Calculated properties

According to r2SCAN+rVV10, a neutral P atom on C's site in H-terminated 4H-SiC(0001̄) (0.98 nm² supercell) (remark: this method missed its lab check; a state is metallic, and so sensitive to the k-mesh) has a segregation energy from the fifth atomic layer to the top atomic layer (negative if favourable) of -0.84 eV, a segregation energy from the fifth atomic layer to the third atomic layer (negative if favourable) of -0.17 eV and a segregation energy from the fifth atomic layer to the top atomic layer, with that site's H gone to the gas as ½ H2 (negative if favourable) of -2.68 eV.